Computed values

1. W on Mo's site beside O on S's site in free-standing monolayer 2H-MoS2: HSE06 (remark: not checked against measurements) E_b (neutral defects, isolated defects minus complex) 0.07 eV
2. gaseous Bi(NH2)3, name: triamidobismuth: B2GP-PLYP-D3(BJ)//ωB97X-D3(BJ) (remark: not checked against measurements; the ion is at best metastable) vertical detachment energy of the anion 0.89 eV
3. oxygen vacancy near the a-HfO₂/a-SiO₂ interface, 5.5 Å into the amorphous HfO2 from interface 1, total charge 0, reaction: the O vacancy + H2 → 2 H on its cations: r2SCAN (remark: one path at one site in one model; not checked against measurements) E_IS relative to neutral site + H₂(g) 0.41 eV, saddle-point energy relative to the neutral site and H₂ at infinite separation 0.48 eV, final-state energy relative to the isolated neutral site and gas-phase H₂ -1.79 eV
4. gas-phase reaction [MgMe2]2 → 2 MgMe2: ωB97M(2)//PBE0-D3(BJ) (remark: not checked against measurements) dissociation enthalpy (T = 298 K) 96.9 kJ/mol
5. one added water molecule (whole or as two hydroxyls) in amorphous In-Zn oxide (In:Zn = 2:1), at a site beside a void where it rests at charge 0 as two hydroxyls, with O bonded to Zn at 2.05 Å, In at 2.16 Å, In at 2.22 Å, and O bonded to Zn at 1.93 Å, In at 2.12 Å, Fermi level at the conduction band minimum, against water vapour: DD-PBE0 (remark: a learned potential made the glass; not checked against measurements, and a related check on crystals missed; without dispersion; one site in one model) formation energy in charge state 0 -0.98 eV
6. gas-phase reaction SnCl2(NH2)2 → SnCl2(NH2) + NH2: ωB97M(2)//PBE0-D3(BJ) (remark: not checked against measurements) bond strength as the dissociation enthalpy at T = 298 K 309.4 kJ/mol
7. freestanding ZrO₂ membrane with (100) faces and 6 cation layers, derived from the monoclinic P21/c polymorph, each face losing 2 O per 28 Å² and gaining 2 F for every O lost: r2SCAN+rVV10 (remark: the same calculation in HSE06 missed its lab check; the k-mesh can miss a band edge) IE from the bulk valence band edge (two-face mean) 7.75 eV
8. low-density non-crystalline InGaZnO₄ (mass density 5.53 g/cm³), In atom (bonded to 5 O at 2.10 to 2.18 Å), quenched sample no. 2, free of defects: r2SCAN (remark: such values missed their lab check, which had only other elements; a learned potential made the glass) ¹¹⁵In NMR quadrupolar coupling parameter C_Q 160 MHz, asymmetry parameter of the nuclear quadrupole interaction 0.43
9. CHNH* → CH* + NH* on Si-terminated tetragonal MoSi₂(112): rev-vdW-DF2 (remark: not checked against measurements; the surface itself rearranges) ΔE_rxn (species adsorbed separately) -1.28 eV
10. Si(110) surface with its remaining dangling bonds terminated by H, reaction Si3H8(g) → SiH(SiH3)2* + H* (dissociative adsorption) at two bonded surface atoms (bare Si and bare Si), surface cell area 1.25 nm²: rev-vdW-DF2//r2SCAN+rVV10 (remark: r2SCAN+rVV10 missed its lab check on barriers) activation barrier from the adsorbed state 0.39 eV, transition state energy with respect to the isolated reactants -0.22 eV, reverse activation energy 2.15 eV, energetic span of the reaction path (largest rise from any state to a later one) 0.39 eV
11. amorphous SiO2 with 4.1 OH per nm², reaction C2H5O* + H2O → EtOH + OH* at a full inhibitor layer of ethanol (bound by EtOH + OH* → C2H5O* + H2O; 3.4 per nm²), 1.45 nm² cell: r2SCAN+rVV10 (remark: one patch of a glass that a learned potential made; the slab has a lower form) atoms-in-molecules (AIM) charge of the reacting Si atom at the transition state 3.34 e, atoms-in-molecules (AIM) charge of the reacting H atom at the transition state 0.65 e
12. CH₂CH + O → C₂H₂ + OH reaction with all species adsorbed on Mo(110): harmonic transition-state theory on optB88-vdW//rev-vdW-DF2 (remark: the same calculation in rev-vdW-DF2 missed its lab check on barriers; a lower path, on which other bonds change too, may exist) log₁₀(k_1/s⁻¹), forward step, per site with θ = 1 for each adsorbed reactant, T = 200 °C -0.6, log₁₀(k_1/s⁻¹), forward step, per site with θ = 1 for each adsorbed reactant, T = 300 °C 1.8, log₁₀(k_1/s⁻¹), forward step, per site with θ = 1 for each adsorbed reactant, T = 400 °C 3.5, log10 k_b (s⁻¹ per site, unit coverages) at 300 °C 2.3
13. BPSG dielectric containing three boron and two phosphorus atoms per 14 silicon atoms (represented by Si₂₈B₆P₄O₇₅), one CO2 molecule, bottleneck ring of one model cell (5 Si, 3 B, 1 P, 9 O), center-to-nearest-atom distance 1.69 Å in the undisturbed glass, minimum contact distance 2.37 Å (C···O): transition-state theory on r2SCAN+rVV10 (remark: not checked against measurements; the glass is a bond-switching model; uncertain by an order of magnitude or more; a real film may be far more permeable) base-10 logarithm of the gas permeability of that cell in mol/(m·s·Pa) at 200 °C in the dilute limit -29.7, base-10 logarithm of the gas permeability of that cell in mol/(m·s·Pa) at 400 °C in the dilute limit -25.6, base-10 logarithm of the gas permeability of that cell in mol/(m·s·Pa) at 900 °C in the dilute limit -21.3
14. isolated slab with 3 metal-atom layers built from bulk ferroelectric Pca21 HfO₂ in the (011) orientation, c as the polar axis, unpassivated, surface polarity assigned as cleaved: r2SCAN+rVV10 (remark: this method missed its lab check; the film left that phase as it relaxed, and what it became depends on the search) Δd_1,2/d_bulk (cation layers counted from the positive-polarization face) -0.6 %, Δd_2,3/d_bulk (cation layers counted from the positive-polarization face) -12.3 %
15. the gas-phase dissociative ionization e⁻ + MoCp(allyl)(CO)2 → MoCp(CO)2⁺ + allyl + 2 e⁻: B2GP-PLYP-D3(BJ)//ωB97X-D3(BJ) (remark: not checked against measurements; a ground state's spin is unsure) thermodynamic threshold (T = 0 K) 10.73 eV
16. [Cu(C₅H₅N)(H₂O)₄]²⁺(aq), square pyramidal, doublet, ligand bound by 1 ring N; ligand, in any protonation state: pyridine: B3LYP-D4/C-PCM with no outer waters Cu-N(ring) coordination bond length 1.977 Å, r_min(Cu–O_water) 2.024 Å, Cu–H2O bond length (max) 2.235 Å
17. zinc-blende indium arsenide, tin incorporated on the indium sublattice: DD-RSH-CAM + a hydrogenic model with r2SCAN's band mass (remark: spin-orbit coupling matters here, and is left out; this method missed its lab check) transition level ε(0/+1) measured from the VBM 0.53 eV, transition level ε(0/+1) measured down from the CBM 0.00 eV
18. the aqueous cleavage of the Sn-O bond of Sn(OH)3-OIn(OH)2(H2O) (a cluster model of an oxide of In, Ga, Zn or Sn, such as IGZO or ITO) by H3PO4, 3 further explicit waters, etchant at 1 mol/L, a path on which the metal first binds the new group: ωB97M-V/SMD//B3LYP-D4 (remark: this method missed its lab check; the metal has fewer neighbors than in many solids, so may react far more easily than its film; the metal may hold too few waters; ωB97M-V's barriers on metals are below measured ones; forms with a further bridge, which can be much lower, were left out) gas-phase electronic energy component of the Gibbs free energy of activation at 25 °C 48.5 kJ/mol, implicit solvation contribution to the free energy barrier at 25 °C 19.3 kJ/mol, zero-point vibrational energy (ZPVE) contribution to the Gibbs energy of activation at 25 °C 0.6 kJ/mol, ΔH_therm contribution to ΔG‡(25 °C) -0.6 kJ/mol, entropic component of the activation free energy (−TΔS, 25 °C) 0.6 kJ/mol
19. gas-phase electron-impact dissociative ionization CH₃CHF + e⁻ → CH₃⁺ + CHF + 2e⁻, parent molecule: 1-fluoroethyl radical: CCSD(T)//ωB97X-D3(BJ) (remark: not checked against measurements) thermodynamic threshold (T = 0 K) 13.50 eV
20. PtSi in Pnma, (111) surface, outer planes as cut: Si/Pt/Si/Si at depths of 0.0/0.3/0.4/0.5 Å, axes: 5.7 × 3.6 × 6.0 Å: r2SCAN+rVV10//rev-vdW-DF2 (remark: not checked against measurements) surface energy (at mid-range chemical potentials) 1.64 J m-2
21. polar orthorhombic (Pca21) HfO₂ with 12.5% Si on the cation sites, the dopants filling adjacent cation planes in turn, normal to the a axis, Hf₂₈Si₄O₆₄ supercell, cell shape and volume relaxed to zero stress: HSE06 tr(ε^S)/3 (static, relative) 22.0, static k value along the long a-axis at fixed strain 17.9, ε_b at fixed strain (static) 23.0, static k value along the polar c axis at fixed strain 25.1
22. Cl-covered Re(0001) (1.0 Cl atoms per nm² on the terrace), etch step *ReCl + *Cl → ReCl2(g) (the Re is an adatom, and takes Cl from the terrace), surface unit cell of 1.05 nm²: r2SCAN+rVV10 (remark: not checked against measurements) reaction energy to the adsorbed products, before desorption 0.27 eV
23. Ir(111) (clean surface), Si atom (in Cl3Si; bonded to 3 Cl, and to Ir of the surface) of reacted SiCl4 (split into Cl3Si (on Ir) and Cl (on Ir)), coverage = 0.98/nm2: r2SCAN ΔSCF on r2SCAN+rVV10 geometries (remark: its lab check passed, but had no case like this; other products may be lower) Si 2p3/2 BE (vs. E_F, one-point calibration to experiment) 101.37 eV
24. P42/nmc tetragonal Hf₀.₅Zr₀.₅O₂, Gd on 6.25% of cation sites, compensating O vacancies on 1.56% of O sites, coherent with the (111) plane of the polar phase at -2% biaxial strain, in its own most stable orientation, one SQS supercell (Hf₁₅Zr₁₅Gd₂O₆₃): HSE06 on r2SCAN+rVV10 geometries (remark: not checked against measurements; the tetragonal cell is distorted, and is tetragonal only on average; 4f levels left out) computed electronic band gap (counting any defect levels) 5.72 eV
25. hexagonal lanthanum oxide, carbon incorporated on the lanthanum sublattice, chemical potentials referenced to the elemental phases: HSE06 (remark: a hybrid suits this metal reservoir poorly; not checked against measurements) defect formation energy at mid-gap 6.78 eV, energetically most favorable charge state, Fermi level halfway between VBM and CBM 1 e, formation energy at the VBM for charge state +1 4.14 eV, formation energy at the VBM for charge state -1 12.14 eV
26. amorphous In-Ga-Zn oxide (In:Ga:Zn = 4:2:3), Zn atom (bonded to 4 O; 3.43 Å from the defect) at interstitial H (charge -1; as H on metal; nearest metals In at 1.9 Å, Ga at 2.0 Å, Ga at 2.1 Å, Ga at 2.8 Å and Zn at 3.4 Å): LAK on r2SCAN geometries (remark: such values missed their lab check; a learned potential made the glass; usually not the lowest form at this charge) QCC C_Q for Zn-67 -20.2 MHz
27. amorphous indium gallium zinc oxide with an atomic ratio of In:Ga:Zn = 3:1:2, In atom (bonded to 6 O; 3.87 Å from the defect) at interstitial H (charge -1; as H on metal; nearest metals In at 1.8 Å, In at 2.1 Å, Zn at 2.6 Å, Ga at 3.1 Å and In at 3.2 Å): r2SCAN (remark: not checked against measurements; a learned potential made the glass; usually not the lowest form at this charge; without the cell's charged background, about 0.2 eV higher per unit of positive charge; with the core hole its sign may differ) ΔE_B(In 1s, initial state) with respect to the pristine-film In average -0.54 eV, ΔE_B(In 1s, initial state) with respect to the same site in the defect-free cell -0.07 eV
28. the gas-phase dissociative ionization e⁻ + RuF2 → RuF⁺ + F + 2 e⁻: B2GP-PLYP-D3(BJ)//ωB97X-D3(BJ) (remark: not checked against measurements) thermodynamic threshold (T = 0 K) 13.40 eV
29. unsaturated bond on a Si atom bonded to three other Si atoms, close to the interface of HfSiO₄ on Si(001), 0.6 Å into the Si from interface 1, the upper (001) face of Si against HfSiO4, total charge 0, reaction: Si• + H2O → Si-OH + H: HISS (remark: one path at one site in one model; the released atom ends up bonded, not free; an end point may not be fully relaxed; more than one step, with one saddle converged; the path dips below its start; the reactants have a lower arrangement; not checked against measurements) forward energy barrier 0.92 eV
30. W2N in I41/amd, r2SCAN structure: PBEsol (remark: the lattice has imaginary phonons at 295 K in one or more functionals) a-axis ρ₀λ figure of merit in the constant-mean-free-path approximation 7.89 ×10⁻¹⁶ Ω m², c-axis ρ₀λ figure of merit in the constant-mean-free-path approximation 10.3 ×10⁻¹⁶ Ω m², product of bulk resistivity and electron mean free path ρ_0λ (constant λ, conductivity averaged over directions) 8.55 ×10⁻¹⁶ Ω m²
31. magnesium oxide (MgO) in Fm3̄m, no. 225, shear displacement of 1/2[110] across the (001) slip plane, glide plane in the 2.10 Å interlayer gap: HSE06 on r2SCAN geometries (remark: not checked against measurements) γ_usf with in-plane atomic positions held fixed and relaxation along the plane normal 1963 mJ/m²
32. Ni-terminated (100) surface of δ-phase Ni₂Si with adsorbed O atoms (lattice axes b < a < c), 1.05 nm² surface supercell: RPBE//rev-vdW-DF2 (remark: not checked against measurements; the surface itself rearranges; at best metastable in rev-vdW-DF2; may be far too high, as forms that rebuild the surface were set aside) average formation energy per adsorbate with respect to O₂ gas, 11.5 adsorbates/nm² -2.00 eV, average formation energy per adsorbate with respect to O₂ gas, 15.3 adsorbates/nm² -1.81 eV